First-principles data

With r²SCAN with HSE06 band edges, we obtain for an Ir2P contact on 3C-SiC(100) (remark: this method failed its lab check) an n-type Schottky barrier of 0.90 eV and a p-type Schottky barrier of 1.32 eV.
Calculations on a V3B2 contact on AlN(000-1) with r²SCAN with HSE06 band edges (remark: this method failed its lab check) yield an n-type Schottky barrier of 2.44 eV and a p-type Schottky barrier of 3.17 eV.
With r²SCAN+rVV10, we obtain for P42/mnm MnF2(100) on P-4m2 AlInP2(112) [zincblende (110)] an ideal work of separation (W_sep) of 0.67 J/m^2, a closest atomic contact across the interface of 1.77 Å and an interface dipole (ID) of 0.18 eV.
With r²SCAN with HSE06 band edges, we obtain for a NbB2 contact on GaN(0001) (remark: this method failed its lab check) an n-type Schottky barrier of 1.88 eV and a p-type Schottky barrier of 1.28 eV.
Calculations on bilayer TaNi2Te2 with r²SCAN+rVV10 (remark: this method failed a lab check: work of separation) yield a work of adhesion (W_ad) of 0.363 J/m^2.
With r²SCAN+rVV10 with HSE06 band edges, we obtain for a Pd(111) contact to BaTiF6(11-20) (remark: this method failed a lab check: a barrier's change between two metals on one substrate) an n-type Schottky barrier of 0.87 eV and a p-type Schottky barrier of 5.77 eV.
With r²SCAN+rVV10 with HSE06 band edges, we obtain for the B-type pentoxide-structured Ta2O5(100)/Cu3Au(111) interface an n-type Schottky barrier of 0.58 eV.
With r²SCAN+rVV10, we obtain for the scheelite-structured PbWO4(101)/CuPd(110) interface an interfacial separation of 2.13 Å.
Calculations on I41md TaAs(001) on I4/mcm CuAl2(110) with r²SCAN+rVV10 yield an ideal work of separation (W_sep) of 1.64 J/m^2, a closest atomic contact across the interface of 2.62 Å and a work function difference (TaAs minus CuAl2) of -0.13 eV.
With r²SCAN+rVV10 with HSE06 band edges, we obtain for Pm-3m KMnF3(110) on Pnma GdScO3(001) (remark: 4f levels left out) a valence band step from GdScO3 to KMnF3 of 0.09 eV and a conduction band step from GdScO3 to KMnF3 of -1.12 eV.
Calculations on the Ir2P(100)/YN(100) interface with r²SCAN+rVV10 (remark: this method failed a lab check: work of separation) yield an ideal work of separation (W_sep) of 2.31 J/m^2.
Calculations on In0.25Al0.6875Ga0.0625P/GaAs, coherently strained to (110)-oriented In0.25Al0.75P with HSE06 with spin–orbit coupling yield a conduction band step from In0.25Al0.6875Ga0.0625P to GaAs of 0.178 eV, a valence band step from GaAs to In0.25Al0.6875Ga0.0625P of -0.971 eV, a calculated bandgap of In0.25Al0.6875Ga0.0625P of 2.202 eV and a calculated bandgap of GaAs of 1.409 eV.